{"compound": "Na2PuCl6", "space_group": "C2/m", "method": "PBEsol+U+D4", "calculated VBM–CBM gap [eV]": 1.8}
{"compound": "Cu2B2S2TeSe", "space_group": "C2, monoclinic", "method": "r2SCAN", "volume per atom [Å3/atom]": 16}